Calculated properties

When the H-elimination step Mo((CH3)3CN)2(N(CH3)2)2* → Mo(CH3C(CH2)(CH3)N)((CH3)3CN)(N(CH3)2)2* + H* on an Mo(110) surface carrying 24.0 B atoms nm⁻² (slab cell with a surface area of 1.75 nm²) is calculated with harmonic transition-state theory on rev-vdW-DF2 (remark: this method missed its lab check on clean surfaces' barriers; the barrier may be far too high, as the path may not begin at the reactant's lowest pose; the search may have missed a lower arrangement of the layer; may be too fast, as any rise to the separated fragments isn't counted), the log10 of the forward rate constant in s⁻¹ at 200 °C is -7.2, the log10 of the forward rate constant in s⁻¹ at 300 °C is -4.0 and the log10 of the forward rate constant in s⁻¹ at 400 °C is -1.8.
When iridium diffusion by exchange with a vacancy in rhodium silicide [Pnma] (Ir_Si + V_Si start, lowest-energy pair with Ir on the Rh site, axes b < a < c) is calculated with DFT (r2SCAN) (remark: not checked against measurements; activation energies built on it missed their lab check), the migration barrier Em (∥ [010]) is 0.91 eV, the upper bound on the migration barrier for three-dimensional diffusion is 1.73 eV and the maximum saddle-point energy of the dopant-moving jumps, with the lowest dopant–vacancy pair as zero is 0.91 eV.
When the gas-phase abstraction reaction of AlCl3 with GeH3 to give AlCl2 and GeH3Cl is calculated with r2SCAN-D4//ωB97X-D3(BJ), the enthalpy change from reactants to products at 298 K is 73.0 kJ mol⁻¹.
When Mo_Ti at the prismatic ⟨a⟩ edge dislocation in titanium [P6_3/mmc] (slip vector 1/3⟨11-20⟩, slip plane (1-100), dislocation line parallel to [0001], linear defect density 1 per 9.2 Å) is calculated with RPBE on PBEsol geometries (remark: the same calculation in r2SCAN missed its lab check in other metals), the defect–dislocation interaction energy, with attraction counted as positive is 0.77 eV.
When ordered Cr-for-Cu substitution (1 per 16 Cu sites) in copper [Fm-3m] (neutral Im-3m Cu15Cr cell, [110] uniaxial tensile loading, all other stresses relaxed to zero) is calculated with DFT (r2SCAN), the separation of the neighboring copper atoms pulled apart most under tensile loading to 8.1% strain is 2.770 Å, the separation of the neighboring copper atoms pulled apart most under tensile loading to 8.8% strain is 2.790 Å and the separation of the neighboring copper atoms pulled apart most under tensile loading to 10% strain is 2.830 Å.
When layered hexagonal (held flat) GaN with As on 4.17% of the anion sites (no external stress, supercell composition Ga48N46As2) is calculated with r2SCAN+rVV10 (remark: not checked against measurements), the relative energy with respect to the wurtzite phase is 515.8 meV per formula unit.
We ran hybrid DFT (HSE06) on interstitial H near the interface of monoclinic ZrO2(001) on amorphous SiO2 (6.8 Å into the amorphous SiO2 from interface 2, bonded to 1 O at charge +1, bonded to 1 Si at charge -1) (remark: one site in one model; its depth differs with its charge; this method missed its lab check) and found that its height of the +1/-1 charge-state transition level above the valence band maximum of monoclinic ZrO2 is 4.32 eV, its EC(m-ZrO2) − E(+1/-1) is 0.89 eV, its (+1/-1) charge transition level above the VBM of amorphous SiO2 is 4.92 eV and its energy from the +1/-1 transition level up to the amorphous SiO2 CBM is 2.55 eV.
We ran PBEsol ΔSCF on HSE06+D3(BJ) geometries on an O atom (bonded to 4 Hf at 2.07 to 2.44 Å; 5.1 Å from the defect's centre; 3.0 Å into the amorphous HfO2 from the interface) at an O vacancy (charge 0; 6.4 Å into the amorphous HfO2 from the interface) in a stack of amorphous HfO2 on monolayer WSe2 (remark: atoms' shifts narrowly missed their lab check; one small model of the interface) and found that its O 1s core-level shift relative to the same atom in the defect-free structure is -0.05 eV, its O 1s binding-energy shift excluding final-state screening, vs. the same atom with no defect is -0.03 eV and its screening part of the defect-induced O 1s core-level shift (same atom, with vs. without the defect) is -0.02 eV.
We ran r2SCAN+rVV10//rev-vdW-DF2 on RuF5 adsorbed on Ru/Si-terminated CsCl-type RuSi(110) precovered with 3.1 N(CH3)2 per nm² (slab cell with a surface area of 0.97 nm²) (remark: the same calculation in rev-vdW-DF2 missed its lab check on clean surfaces; an adsorbed state may be short-lived) and found that its adsorbate binding energy (negative = attractive) is -4.64 eV.
We ran ωB97M-V/SMD//B3LYP-D4 on the first transition state in the aqueous cleavage of the B-O bond of BF2-OSi(OH)3 (a cluster model of borosilicate glass) by two HF (3 further explicit waters, etchant at 1 mol/L, its parts already together, associative path; at this point: B-F forms and 3 H transfers) and found that its Wiberg bond index of the B–O bond to the leaving group is 0.99, its intrinsic atomic orbital (IAO) charge on the B center is 1.11 e, its leaving-oxygen IAO charge is -0.88 e and its WBI(B–F, forming) is 0.15.
We ran B2GP-PLYP-D3(BJ)//ωB97X-D3(BJ) on gaseous Ir(C2H4)2 (name: bis(ethylene)iridium) (remark: not checked against measurements; this method's vertical and adiabatic electronic energies are in an impossible order, so at least one is poor) and found that its adiabatic electron affinity is 0.94 eV.
When Ir(cod)(Cp)* + O* → Ir(cyclo[CH2CH2CHCHCH2CHCHCH])(Cp)* + OH* on Ir(100) (cod: 1,5-cyclooctadiene) is calculated with optB88-vdW//rev-vdW-DF2 (remark: this method puts whole depositions too far uphill; an adsorbate's ring lies on the surface, and has nearly left its metal), the energy change of the surface reaction, each species adsorbed on its own is -3.18 eV.
When F-covered Ni2Al3(10-11) surface with Al termination (atomic F adlayer) (slab cell with a surface area of 1.21 nm²) is calculated with rev-vdW-DF2 (remark: the surface itself rearranges; may be far too high, as forms that rebuild the surface were set aside), the eΦ at an adsorbate coverage of 19.0 per nm² is 5.33 eV, the average Bader charge per adsorbate at a coverage of 19.0 nm⁻² is -0.92 e, the eΦ at an adsorbate coverage of 19.9 per nm² is 5.20 eV and the average Bader charge per adsorbate at a coverage of 19.9 nm⁻² is -0.91 e.
When Tc_C in diamond (carbon) (μ_tot(q = 0) = 1 μB, μ_tot(q = -1) = 0 μB) is calculated with DFT (r2SCAN) (remark: such values missed their lab check), the PL FWHM (0 K, electron capture, initial charge 0) is 0.13 eV and the emission linewidth at 0 K for hole capture by the -1 charge state is 0.13 eV.
When a Nb_Hf-Zr_Hf pair in monoclinic hafnium oxide [P2_1/c] (charge +1, atom: O with 1 Nb at 1.92 Å, 1 Hf at 2.13 Å and 1 Zr at 2.23 Å, 1.9 Å from the defect) is calculated with PBEsol ΔSCF on r2SCAN geometries (remark: such values missed their lab check), the oxygen 1s core-electron binding energy minus its value at the same site in the defect-free lattice is 0.61 eV and the ΔEB(O 1s) relative to the perfect-crystal O site average is 0.37 eV.
We ran DFT (r2SCAN) on an In atom (with a share of the trapped electrons; neighbours O at 2.11, 2.14, 2.17 and 2.19 Å; nearest metal In at 2.92 Å; 4.39 Å from the defect) at interstitial H (charge -1; as a hydroxyl; nearest metals Zn at 2.5 Å, Zn at 2.6 Å, Zn at 2.6 Å, In at 2.7 Å and In at 2.8 Å) in amorphous indium zinc oxide with an atomic In:Zn ratio of 2:1 (remark: a learned potential made the glass; it may ionize in a larger cell; metals trap two of the electrons, and in HSE06 such forms are almost never as stable as charge +1) and found that its change in atomic-sphere s occupancy Δns (same atom, with the defect minus without) is 0.08.
When As on W's site in free-standing monolayer 2H-WSe2 is calculated with hybrid DFT (HSE06) (remark: such sites, shapes and spins missed their lab check), the net spin magnetic moment (q = -1) is 0.0 Bohr magnetons, the minimum As–Se distance for defect charge -1 is 2.51 Å, the Bader (QTAIM) charge of the As atom, q = -1 is 0.52 e, the net spin magnetic moment (q = -2) is 1 Bohr magnetons, the minimum As–Se distance for defect charge -2 is 2.53 Å and the Bader (QTAIM) charge of the As atom, q = -2 is 0.56 e.
When the gas-phase ligand exchange Mo(CH2CHCH2)4 + Si2H6 → MoH(CH2CHCH2)3 + CH2CHCH2SiH2SiH3 is calculated with ωB97M-V//ωB97X-D3(BJ) (remark: not checked against measurements), the enthalpy change from reactants to products at 298 K is 41.6 kJ mol⁻¹, the reaction Gibbs energy ΔrG at 100 °C and 1 bar is 13.2 kJ mol⁻¹, the reaction Gibbs energy ΔrG at 200 °C and 1 bar is 6.6 kJ mol⁻¹, the reaction Gibbs energy ΔrG at 300 °C and 1 bar is 0.1 kJ mol⁻¹ and the reaction Gibbs energy ΔrG at 400 °C and 1 bar is -6.2 kJ mol⁻¹.
We ran DFT (r2SCAN) on an H atom (neighbours Zn at 1.59 Å (which has 3 O); nearest O at 2.62 and 2.79 Å; H at 1.83 Å) at two interstitial H from a split H2 (charge 0; as one H on metal and a hydroxyl; the metals nearest to either H are Zn at 1.6 Å, Ga at 2.4 Å, Zn at 2.5 Å, Ga at 2.6 Å and Zn at 2.7 Å) in amorphous InGaZnO4 with a low mass density of 5.53 g cm⁻³ (remark: such values missed their lab check, which had only other elements; a learned potential made the glass) and found that its C_Q(²H) is 0.060 MHz and its asymmetry parameter η of the electric field gradient tensor is 0.14.
When Sr on Ge's site in cristobalite-like GeSe2 [I-42d] (in the growth that favours it most, with chemical potentials relative to the elements of -4.87 eV for Sr and -0.9 eV for Ge) is calculated with r2SCAN+rVV10 with HSE06 band edges (remark: not converged with the cell's size; not checked against measurements), the formation energy at the VBM for charge state +2 is 1.71 eV, the formation energy at the VBM for charge state +1 is 2.06 eV, the formation energy at the VBM for charge state 0 is 2.54 eV, the formation energy at the VBM for charge state -2 is 5.10 eV and the ΔHf (EF = E_VBM + Eg/2) is 2.54 eV.
When the gas-phase dissociative electron attachment e⁻ + BH(tBu)2 → BH(tBu)⁻ + tBu is calculated with PBE0-D3(BJ)//ωB97X-D3(BJ) (remark: not checked against measurements; a ground state's spin is unsure), the thermodynamic threshold energy at 0 K is 3.68 eV.
We ran harmonic transition-state theory on RPBE//rev-vdW-DF2 on surface reaction SiH3CH3* → CH3* + SiH3* over Si-terminated C54-phase TiSi2(111) pre-covered by 10.3 Cl atoms per square nanometre (slab cell with a surface area of 1.36 nm²) (remark: the surface itself rearranges; the layer rearranges into a lower form than its reference; the layer has a lower arrangement that the search missed; the barrier may be too high, as the path starts above the reactants' lowest state; counts from the reactant's rearranged layer; the top may be too high, as its layer is in a higher form than the reactant's; may include a further rebuilding of the surface; the reactant is unbound in this method, so this means little) and found that its log10 of the forward rate constant in s⁻¹ at 200 °C is -32.6, its log10 of the forward rate constant in s⁻¹ at 300 °C is -25.1 and its log10 of the forward rate constant in s⁻¹ at 400 °C is -19.8.
We ran RPBE on scandium trialuminide [Pm-3m] (L1_2 structure, at 8 GPa hydrostatic pressure, shear on (111) along [11-2], other stresses relaxed, stress and strain measured from the pressurized state) and found that its true shear stress at a shear strain of 1.4% is 1.22 GPa, its true shear stress at a shear strain of 3.5% is 2.94 GPa, its true shear stress at a shear strain of 7% is 5.30 GPa, its true shear stress at a shear strain of 10.5% is 6.84 GPa, its true shear stress at a shear strain of 14% is 7.38 GPa and its true shear stress at a shear strain of 17.5% is 7.65 GPa.
We ran rev-vdW-DF2 on the reaction Co(EtCp)2(g) + 5 (CH3)3CNH2(g) → Co(s) + 5 CH3C(CH2)NH2(g) + 19/2 C2H4(g) (remark: this method missed its lab check, putting depositions too far uphill) and found that its electronic contribution to the reaction energy is 11.04 eV, its ΔG at 200 °C with each gas at 1 bar is 3.20 eV, its ΔG at 300 °C with each gas at 1 bar is 1.74 eV and its ΔG at 400 °C with each gas at 1 bar is 0.30 eV.